First-principles data

Calculations on AlCrO3 [C2/c] with r²SCAN+U yield a magnetic moment per atom of 0.00 μB per atom.
With r2SCAN meta-GGA, we obtain for the (100) surface of MnRh3 [Pm-3m] a surface formation energy of 2.42 J m-2.
Calculations on akimotoite (MgSiO3) [R-3] (temperature: 300, mass of: Si, mass: 300.0) with Boltzmann equation in r²SCAN, with Si's mass set to 300 yield a share of κ_lat due to interband phonon tunnelling at room temperature (r2SCAN, Boltzmann equation, mass substitution on one element) of 1.98 %, a four-phonon contribution to the total scattering rate of heat-carrying phonons at room temperature with one element's mass modified (BTE, r2SCAN) of 2.1 %, a phonon MFP at 50% κL accumulation at room temperature from the r2SCAN BTE with the atomic mass of one element modified of 122.2 nm, a lattice thermal conductivity along the a axis at room temperature from the Boltzmann transport equation in r2SCAN with the atomic mass of one element changed of 18.49 W/m·K, a κl,b (300 K, BTE, r2SCAN, mass substitution on one element) of 18.49 W/m·K and a c-axis lattice thermal conductivity at room temperature from the Boltzmann transport equation in r2SCAN with the atomic mass of one element altered of 13.07 W/m·K.
With HSE06 hybrid DFT, we obtain for Zn3Ga2Se6 [Cm] a calculated Eg (direct) of 2.16 eV, a calculated E_gap with SO coupling of 2.07 eV, a D_calc of 5.03 g/cm3 and a decomposition energy (negative if stable) of 20 meV atom⁻¹.
With r²SCAN+U, we obtain for MnCrO4 [Cmcm] a D_calc of 3.74 g/cm3 and a decomposition energy (negative if stable) of 68 meV atom⁻¹.
With G₀W₀@r²SCAN, before the exciton, we obtain for DyHCl2 [P63/mmc] (remark: 4f levels left out) a one-shot GW bandgap before subtracting the exciton binding energy of 6.60 eV.
Calculations on the (1 0 0) facet of CuGaSiSe4 [I-4] with r2SCAN meta-GGA yield a surface formation energy of 0.44 J m-2.
Calculations on Ga2SiTe [I-42d] (temperature: 300, bands: hse06, carriers: electrons, doping: 19) with strained cells' stresses (r²SCAN+rVV10) yield a longitudinal modulus M passed to AMSET of 107 GPa.
With HSE06 hybrid DFT, we obtain for CaY2Ge4O12 [Cmme] a calculated electronic band gap of 5.27 eV.
Calculations on CaHf3N4 [P63/mmc] with r2SCAN meta-GGA yield a signed spin polarisation of the current (majority +, minority −) of 0.00 %, a minimum plasma frequency over all directions of 3.79 eV, a maximum plasma frequency over all directions of 4.99 eV, a bulk resistivity times mean free path, ρ0λ of 16.8 10⁻¹⁶ Ω m², a ρ0λ along the optimal transport axis of 14.4 10⁻¹⁶ Ω m² and a ρ0λ along the worst transport axis of 25.2 10⁻¹⁶ Ω m².
Calculations on B2 NiSi [Pm-3m] with anisotropic Eliashberg theory in r²SCAN yield an anisotropic Eliashberg Tc with the r2SCAN functional (incl. SOC correction, if any) of 1.1 K.
Calculations on Dy2MgS4 [Fd-3m] with HSE06, without spin-orbit coupling (remark: 4f levels left out) yield a calculated energy gap of the photodiode's absorbing layer of 2.70 eV.